Computed values

Cu4TiS4 (space group I-42m); DFT-HSE06; theoretical min. direct gap: 2.75 eV; volumetric mass density: 4.47 g/cm3; energy relative to competing phases: 5 meV per atom
TiNb6Se13 (space group No. 176); r²SCAN+rVV10 (remark: the magnetic order is undecided); magnetization M: 0.00 μ_B/atom
LiGaO2 (lithium gallium oxide) (space group No. 164); r²SCAN+rVV10; ΔEf: -1.98 eV/atom
Pb2As2O7 (lead pyroarsenate) (space group No. 12); DFT-r2SCAN; ΔEf: -1.39 eV/atom